DFT results

r²SCAN+rVV10 gives the lanthanum yttrium scandium antimonide LaY₂ScSb₄ (space group #10) a La 5d projected DOS at the Fermi level (states/eV per La atom) of 0.14, a La 4f projected DOS at the Fermi level (states/eV per La atom) of 0.031, an Y 4d projected DOS at the Fermi level (states/eV per Y atom) of 0.12, a Sc 3d projected DOS at the Fermi level (states/eV per Sc atom) of 0.14, a Sb 5s projected DOS at the Fermi level (states/eV per Sb atom) of 0.00 and a Sb 5p projected DOS at the Fermi level (states/eV per Sb atom) of 0.084.
r²SCAN+rVV10 predicts that MgBi₂ intermetallic (space group #12) has a Bi 6s projected DOS at the Fermi level (states/eV per Bi atom) of 0.027 and a Bi 6p projected DOS at the Fermi level (states/eV per Bi atom) of 0.51.